- LiSbF₂Br₂ [Pmn2₁, no. 31]: PBE0@PBE calculated band gap 4.54 eV
- RbCsCl₂ [P4/mmm, no. 123]: HSE06@PBE calculated band gap 6.09 eV
- GaBPAs [R3m], S substituting for As, 1 in 7: r²SCAN mean density of states in a window of roughly ±0.4 eV centred on E_F 0.188 states/eV per atom
- AuHO₂ [Pmn2₁, no. 31]: PBE (remark: doubtful) formation energy from the elements -0.26 eV/atom
- Sn₈AuPt [C222, no. 21], (010) slab, film 17.6 angstroms in thickness: PBE (remark: doubtful) mean density of states in a window of roughly ±0.2 eV centred on E_F 0.470 states/eV per atom
- Al₁₂Mo₂NbTa [Pmmm, no. 47], vanadium on the molybdenum site, 1/4 substitution: r²SCAN (remark: doubtful: the cells may differ in a second way, such as a distortion that only some of them made, so their differences needn't come from the stated change) mean density of states in a window of roughly ±0.4 eV centred on E_F 0.301 states/eV per atom
- MgLa₃ [Pm3̄m, no. 221], (111) slab, film 11.6 angstroms in thickness: MACE-MPA-0 (machine-learned potential) specific surface energy 0.62 J/m^2
- Al₆NbTa [C2/m, no. 12], (010) slab, film 9.6 angstroms in thickness: vdW-DF E_vac − E_F 4.10 eV
- monoclinic KO₃Cl, (010) slab, film 11.2 angstroms in thickness: PBE0@PBE conduction band minimum below the vacuum level 0.57 eV
- SrAgNiAs2 [I-4m2], neutral Ag vacancy, under +2% of biaxial strain in the (001) plane, 25-atom cell, from the pure elements: PET-OMat-S (machine-learned potential) defect formation enthalpy ΔH_f -0.52 eV
- GaAl₃As₄ [P4̄3m, no. 215]: r²SCAN calculated band gap 1.42 eV [measured: Ga0.25Al0.75As (alloy, F-43m): band gap 2.0 eV (300 K, indirect, Schottky barrier photoresponse)]
- Ni2GeSi [P21/m], (001) surface, 5.7 Å film: PBEsol mean density of states in a window of roughly ±0.2 eV centred on E_F 0.558 states/eV per atom